Crystal & Space group & Theory & Result \\
\hline
Eu4PtPd & C2/m & GGA-PBEsol & mass per unit volume 7.851 g/cm³; average nearest-neighbor distance ⟨d$_{NN}$⟩ 2.863 Å; a-axis length 14.80 Å; b-axis lattice constant 4.144 Å; c-axis length 7.171 Å; interaxial angle β in the conventional cell 119.0 deg \\
NaLuSe$_2$ & R$\bar{3}$m & GGA-PBEsol & mass per unit volume 6.162 g/cm³; average nearest-neighbor distance ⟨d$_{NN}$⟩ 2.840 Å; a-axis length 4.007 Å; c-axis length 20.70 Å; average nearest-neighbor distance at the 6-coordinate Lu site 2.792 Å \\
PdAg$_2$Br$_6$ & P$\bar{3}$1m & r²SCAN & mass per unit volume 5.743 g/cm³; average nearest-neighbor distance ⟨d$_{NN}$⟩ 2.593 Å; a-axis length 6.606 Å; c-axis length 6.132 Å; average distance from the Br site to its first coordination shell 2.538 Å \\
FeOsRhGe & F-43m & GGA-PBEsol & mass per unit volume 13.22 g/cm³; average nearest-neighbor distance ⟨d$_{NN}$⟩ 2.581 Å; a-axis length 5.961 Å; average nearest-neighbor distance at the 8-coordinate Os site 2.581 Å \\
Ba2CaF6 & Immm & r²SCAN & mass per unit volume 4.508 g/cm³; average nearest-neighbor distance ⟨d$_{NN}$⟩ 2.462 Å; a-axis length 4.217 Å; b-axis lattice constant 5.993 Å; c-axis length 12.50 Å; average nearest-neighbor distance at the 8-coordinate Ca site 2.437 Å \\
ordered Cd$_{0.5}$Hg$_{0.5}$Se$_{0.5}$Te$_{0.5}$ & Pmm2 & r²SCAN & mass per unit volume 6.697 g/cm³; average nearest-neighbor distance ⟨d$_{NN}$⟩ 2.722 Å; a-axis length 4.511 Å; b-axis lattice constant 4.516 Å; c-axis length 6.324 Å; average nearest-neighbor distance at the 4-coordinate Hg site 2.765 Å \\
magnesium indium selenide & I$\bar{4}$2m & r²SCAN & mass per unit volume 4.705 g/cm³; average nearest-neighbor distance ⟨d$_{NN}$⟩ 2.591 Å; a-axis length 5.816 Å; c-axis length 11.89 Å; average nearest-neighbor distance at the 4-coordinate In site 2.607 Å \\
ordered Ba$_{1.5}$Sr$_{0.5}$SnTe$_3$ & Cm & GGA-PBEsol & mass per unit volume 5.558 g/cm³; average nearest-neighbor distance ⟨d$_{NN}$⟩ 3.261 Å; a-axis length 24.59 Å; b-axis lattice constant 4.719 Å; c-axis length 8.202 Å; interaxial angle β in the conventional cell 109.4 deg \\
Hf$_3$Ru$_2$Pd & P4/mmm & r²SCAN & mass per unit volume 13.51 g/cm³; average nearest-neighbor distance ⟨d$_{NN}$⟩ 2.805 Å; a-axis length 3.208 Å; c-axis length 10.08 Å; average nearest-neighbor distance at the 8-coordinate Pd site 2.880 Å \\
ZnMgO2 & Pmmn & r²SCAN & mass per unit volume 5.313 g/cm³; average nearest-neighbor distance ⟨d$_{NN}$⟩ 2.103 Å; a-axis length 3.002 Å; b-axis lattice constant 4.233 Å; c-axis length 5.986 Å; mean interatomic distance between zinc and its 6 nearest neighbouring atoms 2.133 Å \\
CaMg & Cmmm & GGA-PBEsol & mass per unit volume 1.766 g/cm³; average nearest-neighbor distance ⟨d$_{NN}$⟩ 3.400 Å; mean interatomic distance between magnesium and its 12 nearest neighbouring atoms 3.575 Å; mean interatomic distance between calcium and its 12 nearest neighbouring atoms 3.575 Å \\
SrOCl & C2/m & HSE06+D3 & mass per unit volume 3.671 g/cm³; average nearest-neighbor distance ⟨d$_{NN}$⟩ 2.284 Å; a-axis length 6.567 Å; b-axis lattice constant 5.011 Å; c-axis length 7.662 Å; interaxial angle β in the conventional cell 93.68 deg \\
BaCdMgTe3 & Cmcm & r²SCAN & mass per unit volume 5.504 g/cm³; average nearest-neighbor distance ⟨d$_{NN}$⟩ 2.948 Å; a-axis length 4.565 Å; b-axis lattice constant 15.28 Å; c-axis length 11.36 Å; average nearest-neighbor distance at the 6-coordinate Cd site 3.112 Å \\
CoAuNi & I4mm & r²SCAN & mass per unit volume 13.28 g/cm³; average nearest-neighbor distance ⟨d$_{NN}$⟩ 2.504 Å; a-axis length 2.719 Å; c-axis length 10.64 Å; average nearest-neighbor distance at the 12-coordinate Co site 2.619 Å \\
GeNH$_6$F & R3m & r2SCAN+D3(BJ) & mass per unit volume 2.032 g/cm³; average nearest-neighbor distance ⟨d$_{NN}$⟩ 1.319 Å; a-axis length 4.598 Å; average nearest-neighbor distance at the 3-coordinate Ge site 1.509 Å \\
Ti$_2$ZnAl$_3$ & P6$_3$/mmc & r²SCAN & mass per unit volume 4.335 g/cm³; average nearest-neighbor distance ⟨d$_{NN}$⟩ 2.641 Å; a-axis length 5.144 Å; c-axis length 8.093 Å; average nearest-neighbor distance at the 16-coordinate Ti site 3.010 Å \\
LaIn$_4$AgS$_8$ & R3m & r²SCAN & mass per unit volume 4.678 g/cm³; average nearest-neighbor distance ⟨d$_{NN}$⟩ 2.560 Å; a-axis length 7.790 Å; c-axis length 19.50 Å; mean interatomic distance between lanthanum and its 4 nearest neighbouring atoms 2.826 Å; mean interatomic distance between indium and its 4 nearest neighbouring atoms 2.601 Å \\
KCaSb & P4/nmm & r²SCAN & mass per unit volume 2.834 g/cm³; average nearest-neighbor distance ⟨d$_{NN}$⟩ 3.287 Å; a-axis length 5.334 Å; c-axis length 8.275 Å; average nearest-neighbor distance at the 5-coordinate Sb site 3.236 Å \\
TiZnSi & Cmcm & r²SCAN & mass per unit volume 5.247 g/cm³; average nearest-neighbor distance ⟨d$_{NN}$⟩ 2.557 Å; a-axis length 3.661 Å; b-axis lattice constant 13.77 Å; c-axis length 3.550 Å; average nearest-neighbor distance at the 12-coordinate Zn site 2.849 Å \\
MgHfZn$_2$ & Fm$\bar{3}$m & r²SCAN & mass per unit volume 8.090 g/cm³; average nearest-neighbor distance ⟨d$_{NN}$⟩ 2.812 Å; a-axis length 6.494 Å; average nearest-neighbor distance at the 8-coordinate Hf site 2.812 Å \\
Cs$_2$ScLuS$_4$ & P$\bar{3}$m1 & r²SCAN & mass per unit volume 4.751 g/cm³; average nearest-neighbor distance ⟨d$_{NN}$⟩ 2.867 Å; a-axis length 3.939 Å; c-axis length 15.97 Å; average nearest-neighbor distance at the 6-coordinate Sc site 2.649 Å \\
CaGa$_2$Bi$_2$O$_7$ & R32 & r²SCAN & mass per unit volume 6.051 g/cm³; average nearest-neighbor distance ⟨d$_{NN}$⟩ 1.928 Å; a-axis length 5.409 Å; c-axis length 23.06 Å; average nearest-neighbor distance at the 3-coordinate Bi site 2.083 Å \\
Sc5InN6 & P2/m & r²SCAN & mass per unit volume 5.058 g/cm³; average nearest-neighbor distance ⟨d$_{NN}$⟩ 2.240 Å; a-axis length 5.543 Å; b-axis lattice constant 3.205 Å; c-axis length 7.829 Å; interaxial angle β in the conventional cell 90.25 deg \\
W$_2$ZrMoS$_8$ & P3m1 & r2SCAN+rVV10 & mass per unit volume 5.887 g/cm³; average nearest-neighbor distance ⟨d$_{NN}$⟩ 2.446 Å; a-axis length 3.262 Å; c-axis length 24.84 Å; average nearest-neighbor distance at the 6-coordinate Zr site 2.505 Å \\
Ti$_2$IClBr$_4$ & Pm & r2SCAN+D3(BJ) & mass per unit volume 4.112 g/cm³; average nearest-neighbor distance ⟨d$_{NN}$⟩ 2.523 Å; a-axis length 6.571 Å; b-axis lattice constant 5.988 Å; c-axis length 6.699 Å; interaxial angle β in the conventional cell 117.7 deg \\
La$_3$O$_4$Cl & P4/mmm & r²SCAN & mass per unit volume 5.495 g/cm³; average nearest-neighbor distance ⟨d$_{NN}$⟩ 2.484 Å; a-axis length 4.083 Å; c-axis length 9.356 Å; average nearest-neighbor distance at the 20-coordinate Cl site 3.771 Å \\
In$_5$GaP$_5$As & Pmm2 & r²SCAN & mass per unit volume 4.794 g/cm³; average nearest-neighbor distance ⟨d$_{NN}$⟩ 2.525 Å; a-axis length 4.140 Å; b-axis lattice constant 4.140 Å; c-axis length 17.65 Å; average nearest-neighbor distance at the 4-coordinate As site 2.609 Å \\
Eu$_2$Ag$_2$Al & Immm & GGA-PBEsol & mass per unit volume 7.546 g/cm³; average nearest-neighbor distance ⟨d$_{NN}$⟩ 2.883 Å; a-axis length 4.522 Å; b-axis lattice constant 5.783 Å; average nearest-neighbor distance at the 15-coordinate Eu site 3.468 Å \\
CsNaCrCl$_6$ & P312 & r²SCAN & mass per unit volume 2.367 g/cm³; average nearest-neighbor distance ⟨d$_{NN}$⟩ 2.487 Å; a-axis length 6.732 Å; c-axis length 7.516 Å; average nearest-neighbor distance at the 6-coordinate Cr site 2.308 Å \\
Zr$_3$Sn & P6$_3$/mmc & r²SCAN & mass per unit volume 7.297 g/cm³; average nearest-neighbor distance ⟨d$_{NN}$⟩ 3.136 Å; a-axis length 6.312 Å; c-axis length 5.176 Å; average nearest-neighbor distance at the 12-coordinate Zr site 3.162 Å \\
Ge$_2$Sb$_2$O & Cmc2$_1$ & HSE & mass per unit volume 5.131 g/cm³; average nearest-neighbor distance ⟨d$_{NN}$⟩ 2.153 Å; a-axis length 11.39 Å; b-axis lattice constant 6.898 Å; c-axis length 6.668 Å; average nearest-neighbor distance at the 3-coordinate Sb site 2.677 Å \\
WNb$_2$Si$_2$ & P4/mbm & r²SCAN & mass per unit volume 9.258 g/cm³; average nearest-neighbor distance ⟨d$_{NN}$⟩ 2.511 Å; a-axis length 6.582 Å; c-axis length 3.526 Å; average nearest-neighbor distance at the 4-coordinate W site 2.581 Å \\